Within r²SCAN, MgAgAl (Pnma, no. 62) is found to have an average Bader volume of Mg of 6.7 Å3, an average Bader volume of Ag of 32.0 Å3 and an average Bader volume of Al of 16.0 Å3.
Y₁₂Co₆Pt (Im-3, no. 204) was studied in r²SCAN, where its average Bader volume of Y equals 19.4 Å3, its average Bader volume of Co equals 25.2 Å3 and its average Bader volume of Pt equals 43.8 Å3.
Ba₁₂Pt₂Ag₅ (C2/m, no. 12) was studied in r²SCAN, where its average Bader volume of Ba equals 40.5 Å3, its average Bader volume of Pt equals 43.6 Å3 and its average Bader volume of Ag equals 57.9 Å3.
Within r²SCAN, Y₈CuAl₃ (P6₃mc, no. 186) is found to have an average Bader volume of Y of 20.1 Å3, an average Bader volume of Cu of 34.7 Å3 and an average Bader volume of Al of 40.4 Å3.
Within r²SCAN+rVV10, KAgZnCl5 (C2/c) is found to have an average Bader volume of K of 21.2 Å3, an average Bader volume of Ag of 16.7 Å3, an average Bader volume of Zn of 12.8 Å3 and an average Bader volume of Cl of 31.2 Å3.
KPbHgCl₅ (C2/c, no. 15) was studied in r²SCAN+rVV10, where its average Bader volume of K equals 22.9 Å3, its average Bader volume of Pb equals 24.5 Å3, its average Bader volume of Hg equals 25.4 Å3 and its average Bader volume of Cl equals 35.1 Å3.
Sc₃AuGa₂ (P4/mmm, no. 123) was studied in r²SCAN, where its average Bader volume of Sc equals 11.8 Å3, its average Bader volume of Au equals 28.1 Å3 and its average Bader volume of Ga equals 25.2 Å3.
Mg₁₆Zn₁₂Sn (Cm, no. 8) was studied in r²SCAN, where its average Bader volume of Mg equals 7.8 Å3, its average Bader volume of Zn equals 30.7 Å3 and its average Bader volume of Sn equals 39.0 Å3.
Within r²SCAN, GeSe (germanium selenide) (R3m, no. 160) is found to have an average Bader volume of Ge of 19.7 Å3 and an average Bader volume of Se of 28.0 Å3.
Within r²SCAN+U, Ca₃YTi₄O₁₂ (Pm, no. 6) is found to have an average Bader volume of Ca of 11.3 Å3, an average Bader volume of Y of 12.1 Å3, an average Bader volume of Ti of 6.9 Å3 and an average Bader volume of O of 12.6 Å3.
Within r²SCAN, Ti₂AlGe₃ (Amm2, no. 38) is found to have an average Bader volume of Ti of 10.9 Å3, an average Bader volume of Al of 10.8 Å3 and an average Bader volume of Ge of 20.8 Å3.
Within r²SCAN+rVV10, C₁₈H₁₂Lu₂O₁₄ (P-1, no. 2) is found to have an average Bader volume of Lu of 11.4 Å3, an average Bader volume of H of 4.5 Å3, an average Bader volume of C of 9.1 Å3 and an average Bader volume of O of 15.4 Å3.